When a Ga atom (bonded to 4 O; 3.63 Å from the defect) at interstitial H (charge +1; as a hydroxyl; nearest metals In at 2.5 Å, In at 2.5 Å, Zn at 2.6 Å, In at 2.7 Å and In at 2.7 Å) in InGaZnO4 (amorphous, low density, 4.75 g/cm³) is calculated with r2SCAN meta-GGA (remark: such values missed their lab check; a learned potential made the glass), the C_Q(⁷¹Ga) is 21.3 MHz and the electric-field-gradient (EFG) asymmetry η is 0.83.